gaseous AlMe(tBu), name: (tert-butyl)(methyl)aluminium by binary-encounter-Bethe (BEB) theory on Hartree-Fock orbitals with an ωB97M-V threshold (remark: not checked against measurements) -> σ_max (total electron-impact ionization) 17.5 Å², peak position of the electron-impact ionization cross section 68 eV
gaseous TaCl(OMe), name: chloro(methoxo)tantalum by binary-encounter-Bethe (BEB) theory on Hartree-Fock orbitals with an ωB97M-V threshold (remark: not checked against measurements; Hartree-Fock's electronic state may differ from DFT's; a ground state's spin is unsure; spin-contaminated) -> σ_max (total electron-impact ionization) 12.4 Å², peak position of the electron-impact ionization cross section 72 eV
gaseous SiMe2F, name: fluorodimethylsilicon by binary-encounter-Bethe (BEB) theory on Hartree-Fock orbitals with an ωB97M-V threshold (remark: not checked against measurements) -> σ_max (total electron-impact ionization) 9.60 Å², peak position of the electron-impact ionization cross section 76 eV
gaseous FeCl(CO), name: carbonylchloroiron by binary-encounter-Bethe (BEB) theory on Hartree-Fock orbitals with an ωB97M-V threshold (remark: not checked against measurements; Hartree-Fock's electronic state may differ from DFT's) -> σ_max (total electron-impact ionization) 8.57 Å², peak position of the electron-impact ionization cross section 84 eV
gaseous RuH2(CO)2, name: dicarbonyldihydridoruthenium by binary-encounter-Bethe (BEB) theory on Hartree-Fock orbitals with an ωB97M-V threshold (remark: not checked against measurements; Hartree-Fock's electronic state may differ from DFT's) -> σ_max (total electron-impact ionization) 11.6 Å², peak position of the electron-impact ionization cross section 84 eV
gaseous ZnCl(dmp), name: chloro(3-dimethylaminopropyl)zinc by binary-encounter-Bethe (BEB) theory on Hartree-Fock orbitals with an ωB97M-V threshold (remark: not checked against measurements) -> σ_max (total electron-impact ionization) 20.5 Å², peak position of the electron-impact ionization cross section 78 eV
gaseous CF3CF2CHF2, name: 1,1,1,2,2,3,3-heptafluoropropane by binary-encounter-Bethe (BEB) theory on Hartree-Fock orbitals with an ωB97M-V threshold (remark: its ionization threshold is unsure) -> σ_max (total electron-impact ionization) 10.6 Å²
gaseous HfCl3(NiPr2), name: trichloro(diisopropylamido)hafnium by binary-encounter-Bethe (BEB) theory on Hartree-Fock orbitals with an ωB97M-V threshold (remark: not checked against measurements; Hartree-Fock's electronic state may differ from DFT's) -> σ_max (total electron-impact ionization) 29.5 Å², peak position of the electron-impact ionization cross section 76 eV
gaseous Pt(OH)2, name: dihydroxoplatinum by binary-encounter-Bethe (BEB) theory on Hartree-Fock orbitals with an ωB97M-V threshold (remark: not checked against measurements; its ionization threshold is unsure; Hartree-Fock's electronic state may differ from DFT's; a ground state's spin is unsure) -> σ_max (total electron-impact ionization) 8.78 Å², peak position of the electron-impact ionization cross section 90 eV
gaseous AsMe2(SMe), name: (methanethiolato)dimethylarsine by binary-encounter-Bethe (BEB) theory on Hartree-Fock orbitals with an ωB97M-V threshold (remark: not checked against measurements) -> σ_max (total electron-impact ionization) 16.7 Å², peak position of the electron-impact ionization cross section 66 eV
gaseous Si(CF3)F, name: fluoro(trifluoromethyl)silicon by binary-encounter-Bethe (BEB) theory on Hartree-Fock orbitals with an ωB97M-V threshold (remark: not checked against measurements) -> σ_max (total electron-impact ionization) 7.76 Å², peak position of the electron-impact ionization cross section 106 eV
gaseous InH2(PH3), name: dihydrido(phosphine)indium by binary-encounter-Bethe (BEB) theory on Hartree-Fock orbitals with an ωB97M-V threshold (remark: not checked against measurements) -> σ_max (total electron-impact ionization) 10.1 Å², peak position of the electron-impact ionization cross section 62 eV
gaseous SnH2(PMe3), name: dihydrido(trimethylphosphine)tin by binary-encounter-Bethe (BEB) theory on Hartree-Fock orbitals with an ωB97M-V threshold (remark: not checked against measurements) -> σ_max (total electron-impact ionization) 17.6 Å², peak position of the electron-impact ionization cross section 62 eV
gaseous GaH2(NHtBu), name: (tert-butylamido)dihydridogallium by binary-encounter-Bethe (BEB) theory on Hartree-Fock orbitals with an ωB97M-V threshold (remark: not checked against measurements) -> σ_max (total electron-impact ionization) 16.5 Å², peak position of the electron-impact ionization cross section 76 eV
gaseous WClBr4, name: tetrabromochlorotungsten by binary-encounter-Bethe (BEB) theory on Hartree-Fock orbitals with an ωB97M-V threshold (remark: not checked against measurements; its ionization threshold is unsure; Hartree-Fock's electronic state may differ from DFT's) -> σ_max (total electron-impact ionization) 22.3 Å², peak position of the electron-impact ionization cross section 66 eV
gaseous Rh(acac)(C2H4), name: (acetylacetonato)(ethylene)rhodium by binary-encounter-Bethe (BEB) theory on Hartree-Fock orbitals with an ωB97M-V threshold (remark: not checked against measurements; Hartree-Fock's electronic state may differ from DFT's) -> σ_max (total electron-impact ionization) 25.3 Å², peak position of the electron-impact ionization cross section 80 eV
gaseous SiI(NMe2)3, name: tris(dimethylamino)iodosilane by binary-encounter-Bethe (BEB) theory on Hartree-Fock orbitals with an ωB97M-V threshold (remark: not checked against measurements) -> σ_max (total electron-impact ionization) 31.5 Å², peak position of the electron-impact ionization cross section 70 eV
gaseous SnF(OH)3, name: fluorotrihydroxotin by binary-encounter-Bethe (BEB) theory on Hartree-Fock orbitals with an ωB97M-V threshold (remark: not checked against measurements) -> σ_max (total electron-impact ionization) 8.78 Å², peak position of the electron-impact ionization cross section 98 eV
gaseous RuMe, name: methylruthenium by binary-encounter-Bethe (BEB) theory on Hartree-Fock orbitals with an ωB97M-V threshold (remark: not checked against measurements; Hartree-Fock's electronic state may differ from DFT's) -> σ_max (total electron-impact ionization) 9.58 Å², peak position of the electron-impact ionization cross section 69 eV
gaseous GeH2(OH), name: dihydrido(hydroxo)germanium by binary-encounter-Bethe (BEB) theory on Hartree-Fock orbitals with an ωB97M-V threshold (remark: not checked against measurements) -> σ_max (total electron-impact ionization) 5.87 Å², peak position of the electron-impact ionization cross section 71 eV
gaseous SiCl2(NEt2), name: dichloro(diethylamido)silicon by binary-encounter-Bethe (BEB) theory on Hartree-Fock orbitals with an ωB97M-V threshold (remark: not checked against measurements) -> σ_max (total electron-impact ionization) 21.2 Å², peak position of the electron-impact ionization cross section 74 eV
gaseous SnCl4, name: tin tetrachloride by binary-encounter-Bethe (BEB) theory on Hartree-Fock orbitals with an ωB97M-V threshold -> σ_max (total electron-impact ionization) 15.0 Å²
gaseous CdBr, name: cadmium monobromide by binary-encounter-Bethe (BEB) theory on Hartree-Fock orbitals with an ωB97M-V threshold (remark: not checked against measurements) -> σ_max (total electron-impact ionization) 8.68 Å², peak position of the electron-impact ionization cross section 63 eV
gaseous Hf(NMe2)2(OH)2, name: bis(dimethylamido)dihydroxohafnium by binary-encounter-Bethe (BEB) theory on Hartree-Fock orbitals with an ωB97M-V threshold (remark: not checked against measurements; Hartree-Fock's electronic state may differ from DFT's) -> σ_max (total electron-impact ionization) 23.1 Å², peak position of the electron-impact ionization cross section 80 eV
gaseous AlEtCl, name: chloro(ethyl)aluminium by binary-encounter-Bethe (BEB) theory on Hartree-Fock orbitals with an ωB97M-V threshold (remark: not checked against measurements) -> σ_max (total electron-impact ionization) 12.1 Å², peak position of the electron-impact ionization cross section 66 eV
gaseous GaMe2(SiH3), name: dimethyl(silyl)gallium by binary-encounter-Bethe (BEB) theory on Hartree-Fock orbitals with an ωB97M-V threshold (remark: not checked against measurements) -> σ_max (total electron-impact ionization) 13.6 Å², peak position of the electron-impact ionization cross section 68 eV
gaseous CoCl2(py), name: dichloro(pyridine)cobalt by binary-encounter-Bethe (BEB) theory on Hartree-Fock orbitals with an ωB97M-V threshold (remark: not checked against measurements; its ionization threshold is unsure; Hartree-Fock's electronic state may differ from DFT's) -> σ_max (total electron-impact ionization) 19.9 Å², peak position of the electron-impact ionization cross section 78 eV
gaseous SiMe2(iPr), name: isopropyldimethylsilicon by binary-encounter-Bethe (BEB) theory on Hartree-Fock orbitals with an ωB97M-V threshold (remark: not checked against measurements) -> σ_max (total electron-impact ionization) 17.6 Å², peak position of the electron-impact ionization cross section 70 eV
gaseous C2Cl4, name: tetrachloroethylene by binary-encounter-Bethe (BEB) theory on Hartree-Fock orbitals with an ωB97M-V threshold -> σ_max (total electron-impact ionization) 15.0 Å²
gaseous Al(NEtMe)2, name: bis(ethylmethylamido)aluminium by binary-encounter-Bethe (BEB) theory on Hartree-Fock orbitals with an ωB97M-V threshold (remark: not checked against measurements) -> σ_max (total electron-impact ionization) 23.7 Å², peak position of the electron-impact ionization cross section 73 eV
gaseous Se(SiH3), name: (silyl)selenium by binary-encounter-Bethe (BEB) theory on Hartree-Fock orbitals with an ωB97M-V threshold (remark: not checked against measurements) -> σ_max (total electron-impact ionization) 8.54 Å², peak position of the electron-impact ionization cross section 58 eV
gaseous BMeI, name: iodo(methyl)boron by binary-encounter-Bethe (BEB) theory on Hartree-Fock orbitals with an ωB97M-V threshold (remark: not checked against measurements) -> σ_max (total electron-impact ionization) 10.3 Å², peak position of the electron-impact ionization cross section 60 eV